Simulation summary

a-HfO2 (6.7 F/nm²), F atom (bonded to H, and to Hf of the surface; donating an H bond to F) of intact adsorbed HF, surface concentration Γ = 0.84 nm⁻² | r2SCAN on r2SCAN+rVV10 geometries (remark: one small patch, and a learned potential made the glass; the surface is metastable, as it has a lower form; at best metastable, as a reacted form is lower; a bond of the surface opens) | Bader atomic charge q(F) in the electronic ground state -0.77 e | Bader charge on F in the core-hole state, including the charge of the hole 0.01 e | Bader electron gain ΔN of the adsorbate in response to core ionization (overestimates the transferred charge) 0.19
bare (0001) β-Si3N4, F atom (bonded to N; one of 3 alike) of intact adsorbed NF3, surface concentration Γ = 0.67 nm⁻² | r2SCAN on r2SCAN+rVV10 geometries (remark: the surface is metastable, as it has a lower form; at best metastable, as a reacted form is lower) | Bader atomic charge q(F) in the electronic ground state -0.24 e | spread of the F 1s initial-state shifts across like atoms (highest minus lowest) 0.09 eV